Calculated properties

* the gas-phase reaction BMe2(NEtMe) → BMe2 + NEtMe: a collision-limit estimate on PBE0-D3(BJ) (remark: not checked against measurements) upper bound on log10(k∞/s⁻¹) at 200 °C -34.1, upper bound on log10(k∞/s⁻¹) at 300 °C -24.6, upper bound on log10(k∞/s⁻¹) at 400 °C -17.9
* the reaction Al(acac)(CH3)* → Al(acac)* + CH3* on Al/Rh-terminated RhAl(110), acac: acetylacetonate: harmonic transition-state theory on RPBE//rev-vdW-DF2 log10(k1/s⁻¹), forward step, T = 200 °C 12.8, log10(k1/s⁻¹), forward step, T = 300 °C 13.1, log10(k1/s⁻¹), forward step, T = 400 °C 13.1, log10 of the backward rate constant in site⁻¹ s⁻¹ at 300 °C and unit coverages 6.1
* gas-phase dissociative ionization e⁻ + SiPh(OMe)3 → SiPh(OMe)2⁺ + OCH3 + 2 e⁻: PBE0-D3(BJ)//ωB97X-D3(BJ) (remark: not checked against measurements) thermochemical onset at 0 K 10.67 eV
* α-cristobalite SiO2(101) surface with 4.9 NH2/nm², band of the rock of NH2 bonded to Si (one mode per cell) at the reacting site before the step N-H* + SiMe3(NMe2) → N-SiMe3* + HNMe2, computational cell 1.6 nm² in area: DFT (PBEsol) (remark: not checked against measurements; one of several forms of this termination; rough, from few k-points) infrared intensity per cell, sum of the two in-plane polarizations 180 km/mol
* substitutional nitrogen impurity on a host site 4.6 Å below the stepped (211) face of iridium, relaxed N position: off-site: rev-vdW-DF2 N height above the topmost atoms of the clean surface -5.55 Å, off-centre displacement of the nitrogen atom 1.01 Å, shortest N–Ir distance 1.98 Å, AIM atomic charge q_N -0.68 e, largest host-lattice atomic displacement u_max 0.07 Å
* dissociation of C2H2* into CHC* and H* on the Al-terminated θ-CuAl2(001) surface precovered with 13.7 O atoms/nm², slab area 1.46 × 10⁻¹⁴ cm² per cell: RPBE//rev-vdW-DF2 (remark: the surface itself rearranges; the layer rearranges into a lower form than its reference; an adsorbed state may be short-lived; the layer has a lower arrangement that the search missed; counts from the reactant's rearranged layer; may include a further rebuilding of the surface) energy barrier for the surface reaction from the adsorbed initial state 2.25 eV
* reaction RhI3(a) → RhI2(a) + I(a) on RhSi(011) in the MnP structure with Si termination (axes b < a < c): harmonic transition-state theory on optB88-vdW//rev-vdW-DF2 (remark: the same calculation in rev-vdW-DF2 missed its lab check on barriers) log10(k1/s⁻¹), forward step, T = 200 °C 11.2, log10(k1/s⁻¹), forward step, T = 300 °C 11.4, log10(k1/s⁻¹), forward step, T = 400 °C 11.6, log10 of the backward rate constant in site⁻¹ s⁻¹ at 300 °C and unit coverages 7.4, reactive sticking coefficient at 300 °C (log10) 0.0
* an interstitial O2 molecule in amorphous InGaZnO4 of low density (5.24 g/cm³), mean over sites beside voids, Fermi level at the conduction band minimum, against O2 gas: HISS (remark: a learned potential made the glass; not checked against measurements, and a related check on crystals missed; without dispersion) energy of formation for charge state 0 0.08 eV, energy of formation for charge state -1 -0.66 eV, energy of formation for charge state -2 -1.36 eV
* (110) face of silicon with one hydrogen atom chemisorbed on each outermost atom, band of the Mo-Cl stretch of Cl bonded to Mo (mixed with the motion of the slab's own bonds; one mode per cell) at the reacting site after the step Si-H* + MoO2Cl2 → Si-MoO2Cl* + HCl, computational cell 1.3 nm² in area: r2SCAN+rVV10 (remark: not checked against measurements; this method's intensities are noisy on Si and Ge, and weak ones by twofold or more; the product may have lower forms) infrared band strength per cell for out-of-plane polarisation 10 km/mol
* NH2/NH-terminated amorphous Si3N4 (4.3 NH2/nm², 4.3 NH/nm²), reaction [C2H3O2]* + TiCl4 → Cl* + [C2H3O2]TiCl3 at a full inhibitor layer of acetic acid (bound by AcOH + NH2* → C2H3O2* + NH3; 4.3 per nm²), less one molecule per cell,, 1.16 nm² of surface per supercell: r2SCAN+rVV10 (remark: one patch of a glass that a learned potential made; the slab has a lower form) Ti–O distance of the forming or breaking bond in the activated complex 2.08 Å, Cl–Si distance of the forming or breaking bond in the activated complex 2.31 Å, Ti–Cl distance of the forming or breaking bond in the activated complex 2.50 Å, O–Si distance of the forming or breaking bond in the activated complex 2.10 Å
* AB-type thermal ALD process (A = Ir(acac)(CO)2, B = SiH3CH3) for IrSi on Si-terminated IrSi(011) in the b < a < c setting, doses: 10 Pa for 2 s then 100 Pa for 10 s, with 5 s purges, acac: acetylacetonate: a mean-field microkinetic model on RPBE//rev-vdW-DF2 (worse than guessing on published processes) (remark: this model missed its lab check; growth from the precursor alone may be false; the precursor already loosens a ligand as it lands; the model has no sink for the precursor's carbon, so any that stays limits growth; saturation is unsure, as dense layers rebuild the surface; no growth of IrSi, with solid C favoured; that may be false, as this functional puts deposition too far uphill; not yet steady) net Ir atom uptake per ALD cycle at 200 °C 0.00 atoms/nm², net Si atom uptake per ALD cycle at 200 °C 0.00 atoms/nm²
* missing O atom near the interface of amorphous SiO2 with amorphous InGaZnO4, atomistic model 2, 1.7 Å from interface 1 in a-SiO2, coordinated by 2 Si: HISS (remark: one site in one model; includes a wider rearrangement of the stack; not converged with the cell's size; the same calculation in HSE06 missed its lab check) (+2/0) charge transition level above the VBM of amorphous InGaZnO4 2.87 eV